Simulation summary

Task: estimate the HSE result for a MgMn2F6(0001) slab in R-3, No. 148 (5.1 Å thick).
Answer: calculated E_gap 5.43 eV